{"formula": "the reaction SiHCl3* → SiCl3* + H* on Si-terminated CoSi2(111) precovered with 9.0 Cl per nm²", "case": "1.12 nm² cell", "xc": "harmonic transition-state theory on RPBE//rev-vdW-DF2", "remark": "the surface itself rearranges; the barrier may be too high, as the path starts above the reactants' lowest state; the layer rearranges into a higher form than its reference, and a lower one may exist; may include a further rebuilding of the surface; may be too fast, as any rise to the separated fragments isn't counted; the reactant is unbound in this method, so this means little", "log10(k1/s⁻¹), forward step, T = 200 °C": -34.2, "log10(k1/s⁻¹), forward step, T = 300 °C": -26.2, "log10(k1/s⁻¹), forward step, T = 400 °C": -20.6}
{"formula": "reaction TiI4* + SiH3* → TiI3* + SiH3I* on Si-terminated C49-TiSi2(021) (axes a < c < b)", "xc": "harmonic transition-state theory on rev-vdW-DF2", "remark": "this method missed its lab check on barriers; the surface itself rearranges; further bonds break past the saddle", "log10(kf/s⁻¹) at 200 °C, per site at unit coverages": -2.8, "log10(kf/s⁻¹) at 300 °C, per site at unit coverages": -0.1, "log10(kf/s⁻¹) at 400 °C, per site at unit coverages": 1.7, "base-10 logarithm of the per-site reverse rate constant in s⁻¹ at 300 °C and unit coverages": 7.1}
{"formula": "reaction Ru(acac)2(CO)2* → Ru(acac)2(CO)* + CO* on Ru(0001) precovered with 1.9 acac per nm²", "case": "1.59 nm² cell, acac: acetylacetonate", "xc": "harmonic transition-state theory on optB88-vdW//rev-vdW-DF2", "remark": "the same calculation in rev-vdW-DF2 missed its lab check on clean surfaces' barriers; the saddle has no imaginary mode on a rigid slab; may be too fast, as any rise to the separated fragments isn't counted", "log10(k1/s⁻¹), forward step, T = 200 °C": 6.8, "log10(k1/s⁻¹), forward step, T = 300 °C": 7.8, "log10(k1/s⁻¹), forward step, T = 400 °C": 8.5}
{"formula": "the reaction MoO2(NH3)Br2* → MoO2(NH3)Br* + Br* on Mo/N-terminated β-Mo2N(001)", "xc": "harmonic transition-state theory on optB88-vdW//rev-vdW-DF2", "remark": "the same calculation in rev-vdW-DF2 missed its lab check on barriers; further bonds break past the saddle", "log10(k1/s⁻¹), forward step, T = 200 °C": 8.3, "log10(k1/s⁻¹), forward step, T = 300 °C": 9.2, "log10(k1/s⁻¹), forward step, T = 400 °C": 9.8, "base-10 logarithm of the per-site reverse rate constant in s⁻¹ at 300 °C and unit coverages": 8.4}